DFT results

Crystal; Symmetry; Functional; Remark; Highest zone-center phonon frequency [cm-1]
Ir5Al6; Immm; SevenNet-0 (machine-learned potential); without LO-TO splitting; 353
monoclinic NaRuPb₂O₆; P2₁/c; GGA-PBEsol; "doubtful; without LO-TO splitting"; 615
tetragonal Ta₂MoMn; P4/mmm; GGA-PBEsol; without LO-TO splitting; 276
ScNi2Al2; P4/nmm; GGA-PBEsol; without LO-TO splitting; 399
Sc4Ru2ZnGa; R-3m; GGA-PBEsol; without LO-TO splitting; 254
tetragonal ZrCo₂Ni₄; I4/mmm; GGA-PBEsol; without LO-TO splitting; 344
orthorhombic BaAg₂HfSe₄; I222; PET-MAD-S 1.6 (machine-learned potential); without LO-TO splitting; 230
tetragonal V₇Si; I4/mmm; GGA-PBEsol; without LO-TO splitting; 361
Fe8Si; I4/mmm; r²SCAN; "doubtful: it relaxed to a cell whose proportions differ from the given one's by over 8%; without LO-TO splitting"; 338
orthorhombic SrNiAs₂; Cmcm; MACE-MPA-0 (machine-learned potential); without LO-TO splitting; 210
tetragonal CaLa₂As₂; P4/mbm; GGA-PBEsol; without LO-TO splitting; 190
tetragonal TaW₄Mo₄; I4/mmm; PET-OMat-S (machine-learned potential); without LO-TO splitting; 265